a short-circuited CoAl(110)/Hf0.5Zr0.5O2(001)/CoAl(110) capacitor with a ferroelectric Pca2_1 film (8 cation planes thick, ordered alloy, CsCl-type CoAl strained to fit the film, abrupt single-domain model, polarization counted from cubic fluorite, polarized from bottom to top, with one O moved from the film's outermost layer into the electrode at the top interface, one per 79 Å², neutral cell) was studied in RPBE on r2SCAN+rVV10 geometries (remark: not checked against measurements; the electrode is strained by up to 6.9%; an unfinished lab check has two electrodes in the wrong order), where its film-to-electrode O transfer energy ΔE equals 2.98 eV.
Within r2SCAN+rVV10//rev-vdW-DF2, CH3NC(CH3)NCH2(ads) → CH3NC(CH3)NCH(ads) + H(ads) on the Rh(111) surface (remark: not checked against measurements; the slab's lower magnetic state isn't used) is found to have a reaction energy at infinite separation of the adsorbed species of -0.11 eV.
Within ωB97X-D3(BJ), the RhCl(CO)2·(CH3)2NNH2 adduct preceding gas-phase protolysis to Rh(CH3N(CH3)NH)(CO)2 and HCl (spin singlet) is found to have an interatomic distance R(Rh-Cl) for the bond cleaved during the reaction of 2.34 Å, a Mayer bond order for the rhodium–chlorine bond that undergoes cleavage in the reaction of 0.67, an interatomic distance R(H-N) for the bond cleaved during the reaction of 1.02 Å, a Mayer bond order for the hydrogen–nitrogen bond that undergoes cleavage in the reaction of 0.96, a Rh–N distance (bond formed in the reaction) of 2.18 Å and a Mayer bond order of the Rh–N bond formed in the reaction of 0.35.
Within DFT-r2SCAN, the point defect Y_i in hexagonal Al3Y in P6_3/mmc, No. 194 (remark: a host atom left its site as it relaxed) is found to have a point-defect relaxation volume from a 288-site supercell calculation of 39.3 Å^3, a shortest defect–Al distance of 2.63 Å and a Bader charge of the Y defect atom of 0.84 e.
Al_2/InP(110) (clean surface) (lowest-energy isomer identified, without surface reaction) was studied in HSE06+D3(BJ)//r2SCAN+rVV10 (remark: the same calculation in r2SCAN+rVV10 missed its lab check; may include a change of the surface itself; the flat form isn't level), where its energy gain per atom on clustering of isolated adatoms (positive if clustering is favorable) equals 0.17 eV and its reaction energy for cluster(N) → cluster(N−1) + isolated adatom, all adsorbed equals 0.33 eV.
orthorhombic Ti6Ge5 in Ibam, No. 72 (geometry optimized at the r²SCAN level, axis convention c < a < b) was studied in DFT-r2SCAN, where its average Fermi velocity equals 1.87 ×10⁵ m/s.
Ba on In's site in ZnInGaO4 in R3m was studied in DD-RSH-CAM (remark: a lower state may be missing; a further charge may be stable; this method missed its lab check), where its lowest stable net charge equals -1 e.
Within RPBE, the fcc Ir(111) / D022 Al3Nb(112) junction (lower crystal first, 13:3 ratio of surface cells, max. strain 2.2%, 21° between close-packed directions of adjacent crystals) (remark: the same calculation in r2SCAN missed its lab check; an idealized interface) is found to have a work of adhesion between lower iridium and upper Al3Nb of 3.63 J/m^2.